{"formula": "monoclinic HfO2", "sg": "P21/c", "case": "Ca on Hf's site next to Sn on Hf's site, charge -1, spin 1/2, about C1 symmetry, nucleus: Hf with 7 O at 1.98 to 2.32 Å, 2.09 Å from the atom with the most spin", "xc": "HSE06", "remark": "this charge is never the stable one", "integrated spin magnetization in the atom's Voronoi volume [electrons]": -0.015, "s-orbital spin population in the atom's PAW sphere [electrons]": -0.001, "spin-up minus spin-down p occupation in the atom's PAW sphere [electrons]": -0.001, "integrated d spin density inside the atomic PAW sphere [electrons]": -0.015}
{"formula": "3C-SiC", "sg": "F-43m, #216", "case": "B–B complex (B_C–B_C), 3C polytype, charge -1, spin 1/2, about C2v symmetry, nucleus: Si with 2 C at 1.88 Å and 2 B at 1.96 to 1.97 Å, 1.96 Å from the atom with the most spin", "xc": "PBEsol on HSE06 geometries", "integrated spin magnetization in the atom's Voronoi volume [electrons]": 0.097}
{"formula": "C-type Y2O3", "case": "Hf–Hf complex (Hf_Y–Hf_Y), charge -1, spin 1/2, on the Y site with 6 O at a mean 2.28 Å and the Y site with 6 O at a mean 2.28 Å, about C1 symmetry, nucleus: Y with 6 O at 2.25 to 2.36 Å, 3.77 Å from the atom with the most spin", "xc": "r2SCAN on HSE06 geometries", "integrated spin magnetization in the atom's Voronoi volume [electrons]": 0.150}
{"formula": "HfZrO4", "sg": "Pc", "case": "La on Zr's site next to W on Hf's site, polar orthorhombic phase, Hf and Zr in alternate (001) planes, charge 0, spin 1/2, about C1 symmetry, nucleus: Hf with 7 O at 2.04 to 2.25 Å, 3.84 Å from the atom with the most spin", "xc": "DD-PBE0 on HSE06 geometries", "integrated spin magnetization in the atom's Voronoi volume [electrons]": 0.003}
{"formula": "β-Si3N4", "sg": "P63/m", "case": "C on Si's site next to Hf on Si's site, charge -1, spin 1/2, about Cs symmetry, nucleus: C with 3 N at 1.38 to 1.46 Å, part of the defect and with the most spin", "xc": "r2SCAN on HSE06 geometries", "integrated spin magnetization in the atom's Voronoi volume [electrons]": 0.634}
{"formula": "alpha-Ge", "case": "S-vacancy complex (S_Ge–v_Ge), at the measured lattice, charge -1, spin 1/2, about Cs symmetry, nucleus: Ge with 4 Ge at 2.45 to 2.46 Å, 4.28 Å from the atom with the most spin, mean of 2 alike", "xc": "HSE06", "remark": "probably depends on the cell's size; sensitive to the k-mesh", "integrated spin magnetization in the atom's Voronoi volume [electrons]": 0.020, "s-orbital spin population in the atom's PAW sphere [electrons]": 0.002, "spin-up minus spin-down p occupation in the atom's PAW sphere [electrons]": 0.011}
{"formula": "zinc-blende GaAs", "sg": "F-43m", "case": "Ga on As's site next to Ga on As's site, charge -1, spin 1/2, about C1 symmetry, nucleus: Ga with 3 As at 2.45 to 2.53 Å and 1 Ga at 2.54 Å, 2.54 Å from the atom with the most spin", "xc": "HSE06", "remark": "sensitive to the k-mesh", "integrated spin magnetization in the atom's Voronoi volume [electrons]": 0.046, "s-orbital spin population in the atom's PAW sphere [electrons]": 0.007, "spin-up minus spin-down p occupation in the atom's PAW sphere [electrons]": 0.027, "integrated d spin density inside the atomic PAW sphere [electrons]": 0.005}
{"formula": "Si2N2O", "sg": "Cmc21", "case": "B on Si's site next to F on O's site, charge -1, spin 1/2, about C1 symmetry, nucleus: Si with 1 F at 1.69 Å and 3 N at 1.79 to 1.91 Å, with the most spin", "xc": "PBEsol on HSE06 geometries", "remark": "this charge is never the stable one", "integrated spin magnetization in the atom's Voronoi volume [electrons]": 0.509}
{"formula": "rutile TiO2", "sg": "P42/mnm", "case": "vanadium (V, which isn't a vacancy) on Ti's site, charge -1, spin 1, about D2h symmetry, nucleus: Ti with 6 O at 1.92 to 2.02 Å, 3.54 Å from the atom with the most spin, mean of 4 alike", "xc": "HSE06", "integrated spin magnetization in the atom's Voronoi volume [electrons]": 0.012, "s-orbital spin population in the atom's PAW sphere [electrons]": 0.001, "spin-up minus spin-down p occupation in the atom's PAW sphere [electrons]": 0.001, "integrated d spin density inside the atomic PAW sphere [electrons]": 0.012}
{"formula": "cubic In2O3", "case": "Ge–Zn complex (Ge_In–Zn_In), charge +1, spin 1/2, on the In site with 6 O at a mean 2.18 Å and the In site with 6 O at a mean 2.19 Å, about C1 symmetry, nucleus: Ge with 6 O at 1.89 to 1.98 Å, part of the defect, 5.23 Å from the atom with the most spin", "xc": "PBEsol on HSE06 geometries", "remark": "a lower, rearranged state exists", "integrated spin magnetization in the atom's Voronoi volume [electrons]": 0.000}
{"formula": "α-Al2O3", "case": "Ru-for-Al substitution (Ru_Al), charge 0, spin 1/2, about C3 symmetry, nucleus: Ru with 6 O at 2.00 to 2.03 Å, part of the defect and with the most spin", "xc": "DD-PBE0 on HSE06 geometries", "integrated spin magnetization in the atom's Voronoi volume [electrons]": 0.845}
{"formula": "c-Si", "case": "Au–Cr complex (Au_Si–Cr_i), charge 0, spin 3/2, about C3v symmetry, nucleus: Si with 4 Si at 2.36 to 2.42 Å and 1 Cr at 2.75 Å, 2.75 Å from the atom with the most spin, mean of 3 alike", "xc": "HSE06", "remark": "may be spin-contaminated; sensitive to the k-mesh", "integrated spin magnetization in the atom's Voronoi volume [electrons]": 0.035, "s-orbital spin population in the atom's PAW sphere [electrons]": -0.001, "spin-up minus spin-down p occupation in the atom's PAW sphere [electrons]": 0.002, "integrated d spin density inside the atomic PAW sphere [electrons]": 0.003}
{"formula": "hafnon (HfSiO4)", "case": "La–vacancy complex (La_Hf–v_O), charge -2, spin 1/2, about Cs symmetry, nucleus: La with 7 O at 2.32 to 2.62 Å, part of the defect, 3.41 Å from the atom with the most spin", "xc": "DD-PBE0 on HSE06 geometries", "integrated spin magnetization in the atom's Voronoi volume [electrons]": 0.162}
{"formula": "zinc blende GaP", "case": "Te–vacancy complex (Te_P–v_P), charge +1, spin 1/2, about C1 symmetry, nucleus: Te with 4 Ga at 2.62 to 2.89 Å, part of the defect, 4.24 Å from the atom with the most spin", "xc": "HSE06", "remark": "this charge is never the stable one", "integrated spin magnetization in the atom's Voronoi volume [electrons]": 0.011, "s-orbital spin population in the atom's PAW sphere [electrons]": 0.002, "spin-up minus spin-down p occupation in the atom's PAW sphere [electrons]": 0.008}
{"formula": "rutile SnO2", "sg": "P42/mnm", "case": "Cr on Sn's site, charge 0, spin 1, about D2h symmetry, nucleus: Cr with 6 O at 1.93 to 1.96 Å, part of the defect and with the most spin", "xc": "HSE06", "integrated spin magnetization in the atom's Voronoi volume [electrons]": 2.049, "s-orbital spin population in the atom's PAW sphere [electrons]": 0.020, "spin-up minus spin-down p occupation in the atom's PAW sphere [electrons]": 0.023, "integrated d spin density inside the atomic PAW sphere [electrons]": 2.026}
{"formula": "monoclinic ZrO2", "case": "Cl–F complex (Cl_O–F_O), charge +1, spin 1/2, on the O site with 3 Zr at a mean 2.09 Å and the O site with 3 Zr at a mean 2.09 Å, about C1 symmetry, nucleus: F with 3 Zr at 2.17 to 2.30 Å, part of the defect, 2.3 Å from the atom with the most spin", "xc": "r2SCAN on HSE06 geometries", "integrated spin magnetization in the atom's Voronoi volume [electrons]": 0.034}
{"formula": "hexagonal La2O3", "sg": "P-3m1", "case": "F on O's site next to Si on La's site, charge +1, spin 1/2, on the O site with 6 La at a mean 2.73 Å, about C1 symmetry, nucleus: La with 6 O at 2.33 to 2.83 Å and 1 F at 2.73 Å, with the most spin", "xc": "DD-PBE0 on HSE06 geometries", "remark": "this charge is never the stable one; the cell is far too small for this state", "integrated spin magnetization in the atom's Voronoi volume [electrons]": 0.147}
{"formula": "zircon-type ZrSiO4", "case": "Al–H complex (Al_Si–H_i), charge -1, spin 1/2, about C1 symmetry, nucleus: Zr with 8 O at 2.17 to 2.34 Å and 1 H at 2.49 Å, with the most spin", "xc": "DD-PBE0 on HSE06 geometries", "remark": "this charge is never the stable one", "integrated spin magnetization in the atom's Voronoi volume [electrons]": 0.722}